According to r2SCAN, trigonal Rh3Hg2Sb (P-3m1) has a density of 13.64 g/cm3, an avg. NN distance r_NN of 2.746 angstrom, a unit-cell parameter a of 4.558 angstrom, a lattice parameter c of 5.628 angstrom and a ⟨d⟩ from the Hg site to its 14 NNs of 2.985 angstrom.

At the r2SCAN level, tetragonal Sr4Sc4In3Ga (I4mm) shows a density of 4.149 g/cm3, an avg. NN distance r_NN of 3.044 angstrom, a unit-cell parameter a of 7.066 angstrom, a lattice parameter c of 15.14 angstrom, an average distance from In to its 4 nearest neighbors of 2.964 angstrom and an average distance from Ga to its 4 nearest neighbors of 2.821 angstrom.

At the r2SCAN level, half-Heusler ZrCoAs ((001)-plane biaxial strain: -2.4%) shows a density of 7.895 g/cm3, an avg. NN distance r_NN of 2.487 angstrom, a shortest bond length from Zr to its first coordination sphere of 2.487 angstrom, a longest Zr bond length in the first coordination shell of 2.487 angstrom and a strain perpendicular to the (001) plane of 1.693 %.

At the r2SCAN level, CdHg2ZnTe2S2 (Cm) shows a density of 6.530 g/cm3, an avg. NN distance r_NN of 2.540 angstrom, a unit-cell parameter a of 14.49 angstrom, a length of lattice vector b of 4.300 angstrom, a lattice parameter c of 7.458 angstrom and an angle β between the conventional lattice vectors a and c of 100.6 deg.

At the r2SCAN level, tetragonal LaIr2GeSi (I4mm) shows a density of 11.41 g/cm3, an avg. NN distance r_NN of 2.575 angstrom, a unit-cell parameter a of 4.160 angstrom, a lattice parameter c of 10.50 angstrom and a ⟨d⟩ from the Ir site to its 4 NNs of 2.443 angstrom.

According to r2SCAN, BeZnTe2 (Pmn21) has a density of 5.368 g/cm3, an avg. NN distance r_NN of 2.493 angstrom, a unit-cell parameter a of 4.157 angstrom, a length of lattice vector b of 8.341 angstrom, a lattice parameter c of 5.882 angstrom and a closest interatomic contact involving zinc of 2.618 angstrom.

According to r2SCAN, orthorhombic dicopper trioxide (Cu2O3) (Fdd2) has a density of 5.930 g/cm3, an avg. NN distance r_NN of 1.823 angstrom, a unit-cell parameter a of 9.617 angstrom, a length of lattice vector b of 11.96 angstrom, a lattice parameter c of 3.412 angstrom and a ⟨d⟩ from the Cu site to its 4 NNs of 1.853 angstrom.

According to HSE06, monoclinic CdMgZn3STe4 (Cm) has a density of 5.006 g/cm3, an avg. NN distance r_NN of 2.574 angstrom, a unit-cell parameter a of 22.50 angstrom, a length of lattice vector b of 4.350 angstrom, a lattice parameter c of 6.165 angstrom and an angle β between the conventional lattice vectors a and c of 105.7 deg.